crystal; symmetry; functional; formation energy per atom [eV per atom]
Ti2MoP2; P4/mbm; r2SCAN meta-GGA; -1.0
BaIn2Sn3; C2/m; r2SCAN meta-GGA; -0.3
Pd6Si; Cmcm; r2SCAN meta-GGA; -0.3
LiLaNiSn; F-43m; r2SCAN meta-GGA; -0.5
ScMn2Al; P4mm; r2SCAN meta-GGA; -0.2
Mg2Pt4CuSi3; P-4m2; r2SCAN meta-GGA; -0.6
(H3O)AsF6; P-1; r²SCAN+rVV10; -1.9
Fe3CuSb12; R-3; r2SCAN meta-GGA; 0.0
ScZr5In2; Pbam; r2SCAN meta-GGA; -0.3
MgNiIn4; I4/mcm; r2SCAN meta-GGA; -0.1
Nb2VSi6; C222; r2SCAN meta-GGA; -0.5
Ti2CoB2; P4/mbm; r2SCAN meta-GGA; -0.8